Crystal & Symmetry & Case & Theory & Remark & Result \\
\hline
trigonal ordered Sc0.25Al0.75N & P3m1, No. 156 & -0.5% biaxial strain in the (0001) plane & r2SCAN+rVV10 & - & strain energy 0.682 meV/atom; average in-plane stress (tensile positive) -1.889 GPa \\
SrCa2F6 & P-31m & +0.8% biaxial strain in the (0001) plane & r²SCAN & - & strain energy 0.445 meV/atom; average in-plane stress (tensile positive) 0.536 GPa \\
rhombohedral ordered Cd0.5Zn0.5Se0.5Te0.5 & R3m, No. 160 & +1.6% biaxial strain in the (10-10) plane & Stillinger-Weber (force field) & - & strain energy 4.373 meV/atom; average in-plane stress (tensile positive) 1.555 GPa \\
rhombohedral Br6Ga2Pb & R3, No. 146 & -4.5% biaxial strain in the (0001) plane & SevenNet-0+D3(BJ) (machine-learned potential) & - & strain energy 13.93 meV/atom; average in-plane stress (tensile positive) -1.718 GPa \\
tetragonal AlAs2B & P-4m2, No. 115 & +1% biaxial strain in the (001) plane, other dimensions held & AM05 & - & strain energy 2.270 meV/atom; average in-plane stress (tensile positive) 1.980 GPa \\
trigonal CsInO8W2 & P-3m1, No. 164 & -2% biaxial strain in the (10-10) plane & PBEsol & - & strain energy 2.450 meV/atom; average in-plane stress (tensile positive) -0.999 GPa \\
monoclinic NiP2 & C2/c & +3% biaxial strain in the (010) plane & GAM & - & strain energy 17.93 meV/atom; average in-plane stress (tensile positive) 6.286 GPa \\
tetragonal AgInO4Zn2 & I-42m, No. 121 & -1% uniaxial strain along [110] & PBEsol & - & strain energy 0.307 meV/atom; axial stress under uniaxial loading (tensile positive) -0.720 GPa \\
chalcopyrite Ga0.5Al0.5N & - & -0.75% biaxial strain in the (001) plane & PET-OMat-S (machine-learned potential) & - & strain energy 1.113 meV/atom; average in-plane stress (tensile positive) -2.144 GPa \\
monoclinic AsIn6P4Sb & Cm, No. 8 & -3% biaxial strain in the (010) plane & r²SCAN & - & strain energy 19.00 meV/atom; average in-plane stress (tensile positive) -3.724 GPa \\
chalcopyrite CdSnAs2 & I-42d & -0.5% biaxial strain in the (100) plane & r²SCAN & - & strain energy 0.319 meV/atom; average in-plane stress (tensile positive) -0.361 GPa \\
NbRhGe & F-43m & +1.5% uniaxial strain along [110], other dimensions held & r²SCAN & - & strain energy 3.452 meV/atom; axial stress under uniaxial loading (tensile positive) 4.417 GPa \\
monoclinic ordered Ga0.25Al0.75As0.5P0.25Sb0.25 & Pm, No. 6 & +0.5% biaxial strain in the (001) plane & GFN1-xTB (tight binding) & - & strain energy 0.466 meV/atom; average in-plane stress (tensile positive) 0.633 GPa \\
cubic AuGaHf & F-43m, No. 216 & +3% biaxial strain in the (001) plane & r²SCAN & - & strain energy 18.18 meV/atom; average in-plane stress (tensile positive) 4.846 GPa \\
orthorhombic Ga2Ru & Fddd, No. 70 & +1.5% biaxial strain in the (001) plane & WC & - & strain energy 5.543 meV/atom; average in-plane stress (tensile positive) 4.102 GPa \\
orthorhombic CoHf2N & Cmcm, No. 63 & -2.4% uniaxial strain along [010] & PET-MAD-S 1.6 (machine-learned potential) & - & strain energy 6.663 meV/atom; axial stress under uniaxial loading (tensile positive) -6.509 GPa \\
In3Ga2As5 & R3m & +1.5% biaxial strain in the (0001) plane & N12 & - & strain energy 4.160 meV/atom; average in-plane stress (tensile positive) 1.772 GPa \\
tetragonal ordered AlP0.25As0.5Sb0.25 & P-42m, No. 111 & -1.2% uniaxial strain along [110] & GFN1-xTB (tight binding) & - & strain energy 0.593 meV/atom; axial stress under uniaxial loading (tensile positive) -0.756 GPa \\
Ba2SrH3O3Br3 & R3 & -1% uniaxial strain along [11-20] & r²SCAN & - & strain energy 0.252 meV/atom; axial stress under uniaxial loading (tensile positive) -0.373 GPa \\
rhombohedral I2Lu2Pb & R-3m, No. 166 & -1.5% biaxial strain in the (0001) plane & BEEF-vdW & - & strain energy 3.521 meV/atom; average in-plane stress (tensile positive) -0.884 GPa \\
half-Heusler NbIrGe & F-43m & -1.5% uniaxial strain along [111] & r²SCAN & - & strain energy 3.455 meV/atom; axial stress under uniaxial loading (tensile positive) -4.033 GPa \\
chalcopyrite ZnGeAs2 & I-42d & +2.4% biaxial strain in the (110) plane & LDA & - & strain energy 11.55 meV/atom; average in-plane stress (tensile positive) 3.480 GPa \\
cubic AlCa3O & Pm-3m, No. 221 & -0.5% uniaxial strain along [110] & LDA & doubtful: the k-mesh, or the interpolation on it, may be too coarse & strain energy 0.174 meV/atom; axial stress under uniaxial loading (tensile positive) -0.452 GPa \\
anti-ThCr2Si2-type BiLa2O2 & - & +1.6% biaxial strain in the (001) plane & SevenNet-l3i5 (machine-learned potential) & - & strain energy 3.864 meV/atom; average in-plane stress (tensile positive) 1.622 GPa \\
BeCdO2 & I-42d & +1% uniaxial strain along [100] & SCAN+rVV10 & - & strain energy 0.445 meV/atom; axial stress under uniaxial loading (tensile positive) 1.431 GPa \\
tetragonal BaO2 & I4/mmm & -1.5% uniaxial strain along [110] & r2SCAN+D4 & - & strain energy 1.968 meV/atom; axial stress under uniaxial loading (tensile positive) -2.320 GPa \\
monoclinic ordered In0.25Ga0.5Al0.25Sb0.5As0.5 & Cm, No. 8 & -3% uniaxial strain along [001] & LDA & - & strain energy 6.769 meV/atom; axial stress under uniaxial loading (tensile positive) -2.706 GPa \\
rhombohedral ordered PbSe0.5Te0.5 & R-3m, No. 166 & -1.5% biaxial strain in the (0001) plane & GFN1-xTB (tight binding) & - & strain energy 3.236 meV/atom; average in-plane stress (tensile positive) -1.253 GPa \\
tetragonal AgGaSe4Zn2 & I-42m, No. 121 & -2.4% uniaxial strain along [110] & Hartree-Fock & - & strain energy 3.145 meV/atom; axial stress under uniaxial loading (tensile positive) -1.582 GPa \\
monoclinic CdCu2SSe3Si & Cm, No. 8 & +1.6% uniaxial strain along [100] & r2SCAN+rVV10 & - & strain energy 1.249 meV/atom; axial stress under uniaxial loading (tensile positive) 1.178 GPa \\
33R-carborundum & R3m, No. 160 & -1% biaxial strain in the (11-20) plane & PBEsol & - & strain energy 3.574 meV/atom; average in-plane stress (tensile positive) -5.603 GPa \\
orthorhombic AgPS & Pnma, No. 62 & +2.4% biaxial strain in the (001) plane & PET-OMAD-S (machine-learned potential) & - & strain energy 4.827 meV/atom; average in-plane stress (tensile positive) 1.576 GPa \\